Computed values

Task: estimate the HSE06 result for H3Na2Pt in No. 123.
Answer: computed minimum vertical gap between the valence and conduction bands 1.85 eV and crystallographic density Dx 4.40 g/cm3

Q: What does r2SCAN+rVV10 give for Mn2OF3 in C2/m?
A: The computed minimum vertical gap between the valence and conduction bands is 0.72 eV.

Task: estimate the r2SCAN+rVV10 result for BiBr3S3Sc2 in No. 11.
Answer: computed minimum vertical gap between the valence and conduction bands 2.40 eV

Task: estimate the PBE result for Al2LaO6Y in No. 11.
Answer: computed minimum vertical gap between the valence and conduction bands 4.71 eV